Computed values

| Formula | Space group | Case | Method | Result |
|---|---|---|---|---|
| ordered AlP0.5As0.5 | R-3m | - | PET-OMAD-S (machine-learned potential) | elastic constant C44 62.19 GPa; Poisson's ratio (Hill average) 0.295 |
| B27 YCu | - | neutral vacancy on the copper sublattice, 32 atoms per supercell | r²SCAN | mean outward shift of the defect site's first shell of neighbours 0.006 Å; largest shift of a host atom 0.090 Å |
| Ba2AuN | R-3m | (11-20) surface, 14.0 Å film | r²SCAN | electron affinity 1.87 eV |
| L12 Fe3Ni | - | neutral vacancy on the iron sublattice, in the nickel-rich limit, using a cell of 32 atoms | PET-OMat-S (machine-learned potential) | formation energy 1.56 eV |
| Sc4As3Te | P63/mmc | Bi substituting for As (site 1 of 2), 16.7% Bi | r²SCAN | lattice constant a 3.972 Å; lattice constant c 26.28 Å; mean distance from the doped site to its 6 nearest neighbours 2.961 Å; change in volume per atom 3.605 % |
| BaAg2GeSe2S2 | Fmm2 | - | r²SCAN | electron effective mass 0.19 m_e |
| Al3PAs2 | Pm | - | HSE | computed widest gap near the Fermi level 2.066 eV; computed gap between filled and empty levels 2.066 eV |
| HgTeCl | P-1 | sheet, 2 layers | rVV10 | ionization potential 5.56 eV |
| ordered Hg0.25Zn0.75S(11-20) | P3m1 | film thickness 7.7 Å | r²SCAN | electron affinity 4.03 eV |
| Pd7Cu4Ga | P-3m1 | rhodium-for-palladium substitution (next to 6 Cu and 8 Pd), 1/21 substitution | PET-OMat-S (machine-learned potential) | substitution energy 0.74 eV |
| Fe4PdPtB4 | P4/m | - | GGA-PBEsol | magnetic moment 0.74 μB/atom |
| Ti4P3 | I-43d | - | PBEsol+DMFT | largest lasting moment of a d shell in the paramagnet 0.121 μB; largest instantaneous moment of a d shell 1.635 μB |